DFT results

According to DFT-PBEsol, the band of the symmetric C-H stretch of CH2 bonded to C and N (the lower in wavenumber of 2 such; one mode per cell) at the reacting site after the step Hf(NEtMe)4 → Hf(NEtMe)3* + NEtMe* on bare Si(100), with buckled dimers (p(2×2)) (1.2 nm² cell) (remark: the product may have lower forms) has a mean length of the stretching bonds of 1.117 Å. At the r2SCAN+rVV10 level, the band of the C-H stretch of CH2 bonded to C and N (the higher in wavenumber of 2 such; one mode per cell) at the reacting site after the step O-H* + Hf(NEtMe)4 → O-Hf(NEtMe)3* + HNEtMe on amorphous SiO2 slab bearing 4.1 OH per square nanometer of surface (cell area 1.5 nm²) (remark: one small patch, and a learned potential made the glass; the product may have lower forms) shows a mean length of the stretching bonds of 1.100 Å and a Cartesian force constant between the bond's two atoms (along the bond) of 27.7 eV/Å².